compound; symmetry; case; functional; remark; result
hexagonal La2O3; P-3m1; interstitial Au, in the lowest form on its migration path; PBEsol; "a rival form or path lies close; not checked against measurements"; "minimum eigenvalue of the elastic dipole tensor P(q = +1), electron chemical potential at the VBM (positive for a defect that expands the host) 13.1 eV; elastic dipole P_mid (intermediate eigenvalue, positive for outward expansion of the crystal), charge +1, EF = VBM 14.9 eV; maximum principal elastic dipole, charge +1, EF − E_VBM = 0 (positive for expansion) 30.6 eV"
reconstructed amorphous Al2O3 with F; -; one impact of a neutral 50 eV Ar atom, polar angle 0°, aim offset 0.1 Å from the middle of the largest open gap between the top atoms, incoming line 0.39 Å from Al (1.4 Å below top) and 1.55 Å from O (0.9 Å below top), 0 K substrate, at the moment the projectile feels the largest force; r2SCAN molecular dynamics; "one trajectory, not a mean; a learned potential made the glass"; "total force on the impinging particle 85.7 eV/Å; separation between the projectile and its nearest Al neighbour 1.35 Å; kinetic energy of the projectile 13.95 eV"
monoclinic HfO2; P21/c; Ba on Hf's site next to interstitial H, in its lowest form at each charge; HSE06; not checked against measurements; "relaxation volume ΔV_rel of the -1 charge state, Fermi energy at the valence band edge 20.6 Å³; V_rel (q = -1, EF = CBM) 20.6 Å³; sensitivity of the defect formation energy to biaxial tensile strain in the (001) plane, charge state -1, electron chemical potential at the VBM -442 meV/%; dE^f/dε under [100] uniaxial tension, charge state -1, EF = EV -172 meV/%"
SiH3N(CH3)2* → SiH2N(CH3)2* + H* elementary reaction on Si-terminated PtSi ((011) facet, axes b < a < c) with an Pt precoverage of 17.7 per nm²; -; surface cell area 1.58 nm²; optB88-vdW//rev-vdW-DF2; "the same calculation in rev-vdW-DF2 missed its lab check on clean surfaces' barriers; the saddle has no imaginary mode on a rigid slab"; saddle-point energy with respect to the gaseous reactant -1.31 eV
amorphous 3:2:1 indium-gallium-zinc oxide; -; "Ga atom (neighbours O at 1.81, 1.85, 1.98 and 2.30 Å; H at 1.66 Å; nearest metal In at 3.26 Å; 1.66 Å from the defect) at an O vacancy holding one H (charge -1; as H on metal; the missing O was bonded to 2 In, 1 Ga and 1 Zn; nearest metals Zn at 1.8 Å, Ga at 2.0 Å, In at 2.2 Å, In at 2.6 Å and In at 3.3 Å)"; LAK on r2SCAN geometries; "such values missed their lab check; a learned potential made the glass; it may ionize in a larger cell; metals trap two of the electrons, and in HSE06 such forms are almost never as stable as charge +1; includes a lasting rearrangement of the glass"; "quadrupole interaction constant C_Q of the ⁷¹Ga nucleus -21.3 MHz; quadrupolar asymmetry parameter ηQ 0.82"
adsorbate-free Ir (111) facet; -; "surface Ir atom (bonded to 9 Ir, and to C and Ir of the adsorbate; 0.3 Å above the adsorbate-free surface's top heavy atom) beside intact adsorbed (1,3-cyclohexadiene)(methylcyclopentadienyl)iridium, adsorbed at a surface density of 0.98 × 10¹⁴ per cm²"; r2SCAN ΔSCF on r2SCAN+rVV10 geometries; "its lab check passed, but had no case like this; partly dissociated, with a bond stretched by over 18%"; "Ir 4f7/2 core-level binding energy (CLBE, Fermi-level reference, aligned to one measured peak) 60.46 eV; binding energy offset of the iridium 4f7/2 photoemission peak from the substrate's own peak -0.35 eV; initial-state part of BE(Ir 4f7/2) − BE(substrate Ir 4f7/2) -0.49 eV; final-state component of the Ir 4f7/2 CLS (referenced to the substrate line) 0.14 eV"
surface reaction MoOCl(a) → MoO(a) + Cl(a) on the Si termination of Mo3Si(110) in the presence of 14.8 preadsorbed Si atoms per nm²; -; surface cell area 1.35 nm²; r2SCAN+rVV10//rev-vdW-DF2; "the same calculation in rev-vdW-DF2 missed its lab check on clean surfaces' barriers; an adsorbed state may be short-lived; the layer has a lower arrangement that the search missed; the surface itself rearranges"; ETS − EIS, with the adsorbed reactant as initial state 0.46 eV
the transition state of the gas-phase ligand exchange Mo(CH2CHCH2)Cp(CO)2 + BCl3 → MoCpCl(CO)2 + BCl2CH2CHCH2; -; singlet path, step 1 of 2; ωB97X-D3(BJ); -; "B-C internuclear distance for the bond formed in going from reactants to products 1.62 Å; B-C MBO (bond formed on reaction) 0.99"
NiO(s); Fm-3m; etch reaction NiO(s) + 2 HCl(g) + TMEDA(g) → NiCl2(TMEDA)(g) + H2O(g) (TMEDA = tetramethylethylenediamine); RPBE//r2SCAN+rVV10; only r2SCAN+rVV10 has a lab check's verdict; energy change of the overall reaction per etched atom -1.66 eV
indium phosphide (InP); F-43m, cubic; In vacancy at the P core of the perfect 60° dislocation, Burgers vector 1/2⟨110⟩, line along ⟨110⟩, glide plane (111), core structure: glide set, with a 5/7 ring and a single period, one defect per 16.7 Å of line; HSE06 on r2SCAN geometries; "not checked against measurements; includes the potential of a charged line, which depends on the cell; a neighbour fills the vacancy at the core or in the bulk"; core-site defect level (+1/-1) above bulk Ev 1.01 eV
initially bare W(110), after adding 14.2 F per nm²; -; one impact of a neutral 25 eV Ar atom, incident along the normal, aimed at a point 0.1 Å from the highest atom, which is F, on a line that passes 0.08 Å from F 1.6 Å above the top and 1.37 Å from W at the top, slab at 0 K; r2SCAN molecular dynamics; one trajectory, not a mean; "final Ek(remaining atoms) at t = 371 fs 5.32 eV; final potential energy gain after 371 fs 8.32 eV; total energy absorbed by the damping that represents the bulk at the final time of 371 fs 9.93 eV"
gas-phase dissociative ionization e⁻ + InCl(NMe2) → InCl + NMe2⁺ (rearranged) + 2 e⁻; -; -; B2GP-PLYP-D3(BJ)//ωB97X-D3(BJ); not checked against measurements; thermodynamic threshold energy at 0 K 6.26 eV
cleavage of the W-N bond by aqueous F⁻ in the WO2(OH)-NHWO2OH cluster model of an oxidized W nitride surface; -; explicit solvation by 3 further H2O, 1 mol dm⁻³ etchant, mechanism in which the metal first coordinates the new ligand; B3LYP-D4/C-PCM; "this method missed its lab check; the metal has fewer neighbors than in many solids, so may react far more easily than its film; the metal may hold too few waters; ωB97M-V's barriers on metals are below measured ones; forms with a further bridge, which can be much lower, were left out"; Gibbs free energy increase at 25 °C between the two points that define the ωB97M-V barrier 4.5 kJ/mol
amorphous In-Ga oxide (In:Ga = 3:1); -; "O atom (bonded to 4 In; 3.17 Å from the defect) at an O vacancy with one H 2.6 Å away (charge -1; as H on metal; the missing O was bonded to 3 In; the metals nearest to the vacant site are In at 1.6 Å, In at 2.2 Å, In at 2.5 Å, In at 2.8 Å and Ga at 3.0 Å)"; HSE06 on r2SCAN geometries; "such values missed their lab check; a learned potential made the glass; it may ionize in a larger cell; metals trap two of the electrons, and in HSE06 such forms are almost never as stable as charge +1"; ¹⁷O quadrupole coupling constant (C_Q) 3.71 MHz
single Si vacancy in the near-interface region of HfSiO4 on (001)-oriented Si; -; in Si, 1.8 Å from interface 1 (upper Si(001) face in contact with HfSiO4), site coordinated by 4 Si; HSE06; "one site in one model; the defect moves or rebonds away from this site; includes a wider rearrangement of the stack; not converged with the cell's size; this method missed its lab check"; "Fermi energy relative to the Si VBM at which charge states 0 and -2 are equally stable 0.88 eV; EC − Et (0/-2, Si) 0.24 eV; 0/-2 CTL referenced to the VBM of amorphous HfSiO4 3.66 eV; (0/-2) charge transition level below the CBM of amorphous HfSiO4 2.24 eV"
pristine GaP(110); -; reaction P2(g) → P2* (adsorption of a growth species), 1.25 nm² supercell; r2SCAN+rVV10; not checked against measurements; binding energy of the adsorbate (negative if bound) -1.25 eV